Within RPBE on rescaled PBEsol geometries, the B step (close-packed, with a triangular microfacet) on the (111) surface of cobalt (Co) in Fm-3m, No. 225 (no reconstruction, monolayer-high, from the (553) vicinal surface with 9.2 Å wide terraces) (remark: the same calculation in r2SCAN+rVV10 missed its lab check) is found to have an E_step per period along the step of 375 meV and a step energy per unit length of 149.2 meV/Å.